{"compound": "non-crystalline In-Zn oxide of metal composition In:Zn = 1:3", "system": "O atom (bonded to 1 In and 3 Zn; 3.88 Å from the defect) at interstitial H (charge -1; as H on metal; nearest metals Zn at 1.6 Å, In at 1.9 Å, Zn at 2.4 Å, Zn at 3.1 Å and Zn at 3.4 Å)", "method": "DFT-r2SCAN", "remark": "not checked against measurements; a learned potential made the glass; usually not the lowest form at this charge; without the cell's charged background, about 0.2 eV higher per unit of positive charge; with the core hole its sign may differ", "initial-state oxygen 1s core-electron binding energy minus its mean value in the film without defects [eV]": 0.44, "initial-state O 1s core-level shift (CLS) from the same atom's binding energy in the pristine structure [eV]": -0.01}
{"compound": "In-Ga-Zn oxide (amorphous, 1:3:6 metal atomic ratio)", "system": "O atom (bonded to 1 Ga and 2 Zn; 3.04 Å from the defect) at interstitial H (charge -1; as a hydroxyl; nearest metals Ga at 2.5 Å, Zn at 2.5 Å, In at 3.0 Å, In at 3.0 Å and Ga at 3.0 Å)", "method": "DFT-r2SCAN", "remark": "not checked against measurements; a learned potential made the glass; it may ionize in a larger cell; metals trap two of the electrons, and in HSE06 such forms are almost never as stable as charge +1; without the cell's charged background, about 0.2 eV higher per unit of positive charge; with the core hole its sign may differ", "initial-state oxygen 1s core-electron binding energy minus its mean value in the film without defects [eV]": -0.42, "initial-state O 1s core-level shift (CLS) from the same atom's binding energy in the pristine structure [eV]": -0.17}
{"compound": "non-crystalline In-Ga oxide of metal composition In:Ga = 3:1", "system": "O atom (bonded to 2 In and 1 Ga; 2.44 Å from the defect) (the lower in shift of 2 such) at interstitial H (charge -1; as H on metal; nearest metals In at 2.0 Å, In at 2.1 Å, In at 2.1 Å, In at 2.4 Å and In at 4.0 Å)", "method": "DFT-r2SCAN", "remark": "not checked against measurements; a learned potential made the glass; usually not the lowest form at this charge; without the cell's charged background, about 0.2 eV higher per unit of positive charge; with the core hole its sign may differ", "initial-state oxygen 1s core-electron binding energy minus its mean value in the film without defects [eV]": -0.47, "initial-state O 1s core-level shift (CLS) from the same atom's binding energy in the pristine structure [eV]": -0.16}
{"compound": "amorphous In-Ga-Zn oxide (In:Ga:Zn = 2:3:1)", "system": "O atom (bonded to 1 In, 2 Ga and 1 Zn; to 1 In, 1 Ga and 1 Zn without the defect; 3.30 Å from the defect) at interstitial H (charge +1; as a hydroxyl; nearest metals Ga at 2.6 Å, Ga at 2.6 Å, In at 2.7 Å, Zn at 2.8 Å and Ga at 2.8 Å)", "method": "DFT-r2SCAN", "remark": "not checked against measurements; a learned potential made the glass; includes a lasting rearrangement of the glass; without the cell's charged background, about 0.2 eV higher per unit of positive charge; with the core hole its sign may differ", "initial-state oxygen 1s core-electron binding energy minus its mean value in the film without defects [eV]": 0.62, "initial-state O 1s core-level shift (CLS) from the same atom's binding energy in the pristine structure [eV]": 0.43}
{"compound": "non-crystalline Ga-Zn oxide of metal composition Ga:Zn = 1:1", "system": "O atom (bonded to 2 Ga and 1 Zn; 3.96 Å from the defect) at interstitial H (charge +1; as a hydroxyl; nearest metals Ga at 2.4 Å, Zn at 2.6 Å, Ga at 2.7 Å, Zn at 2.9 Å and Ga at 3.1 Å)", "method": "DFT-r2SCAN", "remark": "not checked against measurements; a learned potential made the glass; without the cell's charged background, about 0.2 eV higher per unit of positive charge; with the core hole its sign may differ", "initial-state oxygen 1s core-electron binding energy minus its mean value in the film without defects [eV]": 0.17, "initial-state O 1s core-level shift (CLS) from the same atom's binding energy in the pristine structure [eV]": 0.09}
{"compound": "In-Ga-Zn oxide (amorphous, 1:2:1 metal atomic ratio)", "system": "O atom (bonded to 3 In; 3.56 Å from the defect) at an O vacancy (charge +2; the missing O was bonded to 1 In, 1 Ga and 2 Zn; nearest metals Ga at 2.5 Å, In at 2.6 Å, Zn at 2.6 Å, Zn at 3.4 Å and Ga at 3.5 Å)", "method": "DFT-r2SCAN", "remark": "not checked against measurements; a learned potential made the glass; without the cell's charged background, about 0.2 eV higher per unit of positive charge; with the core hole its sign may differ", "initial-state oxygen 1s core-electron binding energy minus its mean value in the film without defects [eV]": 0.12, "initial-state O 1s core-level shift (CLS) from the same atom's binding energy in the pristine structure [eV]": 0.26}
{"compound": "non-crystalline In-Ga oxide of metal composition In:Ga = 1:2", "system": "O atom (bonded to 1 In and 2 Ga; 2.61 Å from the defect) at an O vacancy holding one H (charge -1; as H on metal; the missing O was bonded to 2 In and 2 Ga; nearest metals In at 1.8 Å, Ga at 2.0 Å, In at 2.1 Å, Ga at 2.5 Å and Ga at 3.7 Å)", "method": "DFT-r2SCAN", "remark": "not checked against measurements; a learned potential made the glass; metals trap two of the electrons, and in HSE06 such forms are almost never as stable as charge +1; without the cell's charged background, about 0.2 eV higher per unit of positive charge; with the core hole its sign may differ", "initial-state oxygen 1s core-electron binding energy minus its mean value in the film without defects [eV]": 0.39, "initial-state O 1s core-level shift (CLS) from the same atom's binding energy in the pristine structure [eV]": 0.21}
{"compound": "amorphous In-Ga-Zn oxide (In:Ga:Zn = 2:1:3)", "system": "O atom (bonded to 2 In and 2 Zn; 3.04 Å from the defect) at an O vacancy (charge +2; the missing O was bonded to 1 Ga and 3 Zn; nearest metals Zn at 2.2 Å, Ga at 2.2 Å, Zn at 2.2 Å, Zn at 2.6 Å and Ga at 3.2 Å)", "method": "DFT-r2SCAN", "remark": "not checked against measurements; a learned potential made the glass; includes a lasting rearrangement of the glass; without the cell's charged background, about 0.2 eV higher per unit of positive charge; with the core hole its sign may differ", "initial-state oxygen 1s core-electron binding energy minus its mean value in the film without defects [eV]": 0.15, "initial-state O 1s core-level shift (CLS) from the same atom's binding energy in the pristine structure [eV]": 0.34}
{"compound": "non-crystalline Ga-Zn oxide of metal composition Ga:Zn = 1:2", "system": "O atom (bonded to 2 Ga and 2 Zn; 3.82 Å from the defect) at an O vacancy holding one H (charge -1; as H on metal; the missing O was bonded to 4 Zn; nearest metals Zn at 1.7 Å, Zn at 2.0 Å, Zn at 2.3 Å, Zn at 2.7 Å and Zn at 3.3 Å)", "method": "DFT-r2SCAN", "remark": "not checked against measurements; a learned potential made the glass; it may ionize in a larger cell; metals trap two of the electrons, and in HSE06 such forms are almost never as stable as charge +1; includes a lasting rearrangement of the glass; without the cell's charged background, about 0.2 eV higher per unit of positive charge; with the core hole its sign may differ", "initial-state oxygen 1s core-electron binding energy minus its mean value in the film without defects [eV]": -0.04, "initial-state O 1s core-level shift (CLS) from the same atom's binding energy in the pristine structure [eV]": -0.13}
{"compound": "In-Ga-Zn oxide (amorphous, 10:1:1 metal atomic ratio)", "system": "O atom (bonded to 3 In and 1 Zn; 3.45 Å from the defect) at an O vacancy (charge +2; the missing O was bonded to 2 In and 1 Zn; nearest metals Zn at 1.7 Å, In at 2.5 Å, In at 2.6 Å, In at 3.4 Å and In at 3.5 Å)", "method": "DFT-r2SCAN", "remark": "not checked against measurements; a learned potential made the glass; without the cell's charged background, about 0.2 eV higher per unit of positive charge; with the core hole its sign may differ", "initial-state oxygen 1s core-electron binding energy minus its mean value in the film without defects [eV]": 0.09, "initial-state O 1s core-level shift (CLS) from the same atom's binding energy in the pristine structure [eV]": -0.03}
{"compound": "non-crystalline In-Zn oxide of metal composition In:Zn = 1:2", "system": "O atom (bonded to 2 In and 2 Zn; 2.78 Å from the defect) at interstitial H (charge -1; as H on metal; nearest metals Zn at 1.8 Å, In at 2.0 Å, Zn at 2.8 Å, Zn at 3.0 Å and In at 3.0 Å)", "method": "DFT-r2SCAN", "remark": "not checked against measurements; a learned potential made the glass; usually not the lowest form at this charge; without the cell's charged background, about 0.2 eV higher per unit of positive charge; with the core hole its sign may differ", "initial-state oxygen 1s core-electron binding energy minus its mean value in the film without defects [eV]": -0.19, "initial-state O 1s core-level shift (CLS) from the same atom's binding energy in the pristine structure [eV]": -0.18}
{"compound": "In-Ga-Zn oxide (amorphous, 2:1:2 metal atomic ratio)", "system": "O atom (neighbours Ga at 1.95 Å (which has 5 O), Zn at 1.96 Å (4 O), Zn at 2.00 Å (4 O), In at 2.10 Å (4 O)), defect-free, melt-quenched sample 7", "method": "DFT-r2SCAN", "remark": "not checked against measurements; a learned potential made the glass", "initial-state oxygen 1s core-electron binding energy minus its mean value in the film without defects [eV]": 0.48}